Simulation summary

[RPBE] Σ = 3 asymmetrical [1-10] tilt boundary (33-2)/(-1 -1 14) in b.c.c. tantalum (remark: not checked against measurements): work of separation = 4.22 J/m²
[PBEsol] Σ11 (995)/(-3 -3 13)[1-10] asymmetric tilt grain boundary in diamond-cubic Si (remark: not checked against measurements; may not be converged): work of separation = 2.52 J/m²